Calculated properties

Formula & Space group & Method & Result \\
\hline
Bi2 Ca1 P2 Pt7 & #139 & r²SCAN & electronic density of states N(E_F) with SO coupling 0.49 per eV per atom \\
Au5 Cr1 & #38 & r²SCAN & electronic density of states N(E_F) with SO coupling 0.30 per eV per atom \\
C2 N1 Te3 Y6 & #12 & r²SCAN & electronic density of states N(E_F) with SO coupling 0.26 per eV per atom \\
WNi6Cu & P4/mmm & r²SCAN & electronic density of states N(E_F) with SO coupling 0.60 per eV per atom; E_coh (SOC) 4.88 eV per atom \\